First-principles data

DFT (r2SCAN) predicts that CeNi2 [Fd-3m] has an avg. screening shift (Ni 2p3/2) of -0.30 eV.